Calculations on the gas-phase ion-pair formation e⁻ + CoCp(C2Me2)(CO) → Co(C2Me2)(CO)⁺ + Cp⁻ + e⁻ (C2Me2: 2-butyne) with ωB97M-V//ωB97X-D3(BJ) (remark: not checked against measurements) yield a thermochemical threshold energy at 0 K of 7.09 eV.

Calculations on the gas-phase dissociative electron attachment e⁻ + SnEtCl3 → SnCl3 + C2H5⁻ with CCSD(T)//ωB97X-D3(BJ) (remark: not checked against measurements) yield a thermochemical threshold energy at 0 K of 3.08 eV.

With ωB97M-V//ωB97X-D3(BJ), we obtain for the gas-phase ion-pair formation e⁻ + RuH(iPr-amd)(CO)2 → Ru(iPr-amd)(CO)2⁺ + H⁻ + e⁻ (iPr-amd: N,N'-diisopropylacetamidinato) (remark: not checked against measurements; a ground state's spin is unsure) a thermochemical threshold energy at 0 K of 8.95 eV.

With PBE0-D3(BJ)//ωB97X-D3(BJ), we obtain for the gas-phase ion-pair formation e⁻ + MoCl(NMe2) → MoCl⁻ + NMe2⁺ (rearranged) + e⁻ (remark: not checked against measurements; a ground state's spin is unsure) a thermochemical threshold energy at 0 K of 7.67 eV.